Calculated properties

We ran HSE06 ΔSCF on r2SCAN geometries on a Ga atom (neighbours O at 1.82, 1.84 and 1.96 Å; H at 1.72 and 1.76 Å; nearest metal Zn at 2.89 Å; 1.66 Å from the defect) at an O vacancy holding two H (charge 0; as two H on metals; the missing O was bonded to 2 In, 1 Ga and 1 Zn; nearest metals Ga at 1.7 Å, Zn at 2.0 Å, In at 2.2 Å, In at 2.6 Å and Zn at 3.3 Å) in amorphous InGaZnO4 generated with a cooling rate of 3 K/ps (remark: not checked against measurements; a learned potential made the glass) and found that its core-level Ga 2p binding-energy shift (relative to its element's mean in the defect-free film) is -0.19 eV.